Computed values

Compound  Symmetry  Case  Functional  ¹¹⁵In nuclear quadrupole coupling constant [MHz]  N↑ − N↓ in the atom's Voronoi cell [electrons]
bixbyite indium oxide  Ia3̄, #206  V_In center, charge 0, spin 1/2, on the In site with 6 O at a mean 2.19 Å, about C2 symmetry, nucleus: In with 5 O at 2.09 to 2.19 Å, 2.51 Å from the atom with the most spin, mean of 2 alike  DD-PBE0 on HSE06 geometries  293  -0.001
InGaZnO₄ (IGZO)  P2/m, #10  V_Ga-W_In pair, Ga and Zn ordered in rows, charge +2, spin 1, on the In site with 6 O at a mean 2.19 Å, about C1 symmetry, nucleus: In with 6 O at 2.11 to 2.29 Å, 4.99 Å from the atom with the most spin  PBEsol on HSE06 geometries  207  -0.001